Computed values

VMnB4 [P6/mmm] / r²SCAN / net magnetic moment μ: 0.12 Bohr magnetons per atom
NaTbCl4 [P-1] / vdW-DF-cx (remark: 4f moments left out) / net magnetic moment μ: 0.00 Bohr magnetons per atom
TbB3O6 [R3] / GGA-PBE (remark: 4f moments left out) / net magnetic moment μ: 0.00 Bohr magnetons per atom
K2Na4O3 [P-3m1] / r²SCAN+rVV10 / net magnetic moment μ: 0.00 Bohr magnetons per atom
VPdSi [Pnma] / r²SCAN / net magnetic moment μ: 0.00 Bohr magnetons per atom
Ba4Cu2Sc2O9 [Fmmm] / r²SCAN / net magnetic moment μ: 0.00 Bohr magnetons per atom
Ti3Pt [Pm-3n] / GGA-PBE / net magnetic moment μ: 0.00 Bohr magnetons per atom
CsRe3Te3 [P63/m] / r²SCAN+rVV10 (remark: the magnetic order is undecided) / net magnetic moment μ: 0.28 Bohr magnetons per atom